| crystal | symmetry | method | c_V(298 K) [J g⁻¹ K⁻¹] |
|---|---|---|---|
| AlSb (aluminum antimonide) | F-43m, No. 216 | r2SCAN+rVV10 | 0.305 |
| BaAgScS3 | P21/m, No. 11 | r2SCAN | 0.362 |
| Sr2Sb2O5 | Pnma, No. 62 | r2SCAN | 0.375 |
| Ag3PO4 (silver phosphate) | R3c, No. 161 | r2SCAN | 0.367 |
| RbMnSb | P4/nmm, No. 129 | r2SCAN+rVV10 | 0.278 |
| RbSm2CuSe4 | Cmcm, No. 63 | r2SCAN+rVV10 | 0.252 |
| ordered Mg0.75Zn0.25O | P4/mmm, No. 123 | r2SCAN | 0.755 |
| MgFe3Cr8O16 | P-4m2, No. 115 | r2SCAN+U | 0.586 |
| AuSb2H4F16 | P-1, No. 2 | r2SCAN+rVV10 | 0.551 |
| La3FeInS7 | P63, No. 173 | r2SCAN | 0.343 |
| Cu4O(PO4)2 | Pnma | r2SCAN | 0.564 |
| AgAsF6 (silver hexafluoroarsenate) | R-3, No. 148 | r2SCAN | 0.535 |
| InAlSb2 | P-4m2 | r2SCAN+rVV10 | 0.243 |
| ZnVO3F | P21/m, No. 11 | r2SCAN | 0.625 |
| Ba2Zr3S8 | C2/m, No. 12 | r2SCAN+rVV10 | 0.371 |
| SrCaCo(PO4)2 | P-1, No. 2 | r2SCAN+U | 0.593 |
| ScSbO4 | Cmmm | r2SCAN | 0.474 |
| SmMoO4Cl | C2/m, No. 12 | r2SCAN | 0.399 |
| CsCl-type cesium auride | - | r2SCAN | 0.151 |
| Li4FeSbO6 | C2, No. 5 | r2SCAN+U | 0.756 |
| ZnInCrS4 | Imma, No. 74 | r2SCAN | 0.436 |
| PtS2O6F2 | P-3 | r2SCAN+rVV10 | 0.465 |
| K3BiO4 | P-1, No. 2 | r2SCAN | 0.445 |
| ZnMn3F8 | C222, No. 21 | r2SCAN+U | 0.685 |
| LaCuTeS | P21/c, No. 14 | r2SCAN | 0.263 |
| Y2ZnSe4 | Fd-3m, No. 227 | r2SCAN+rVV10 | 0.299 |
| BaSr2GaO4F | I4/mcm | r2SCAN | 0.412 |
| SrSbAsO6 | P312, No. 149 | r2SCAN | 0.426 |
| Cs3Na2SnP3 | Cmce, No. 64 | r2SCAN+rVV10 | 0.326 |
| Ba3Ho2Cu2PtO10 | C2/m, No. 12 | r2SCAN | 0.304 |
| Ba2Ag2NpS5 | C2/m, No. 12 | r2SCAN+rVV10 | 0.265 |
| ordered AgAlSe1.5S0.5 | C2, No. 5 | r2SCAN | 0.339 |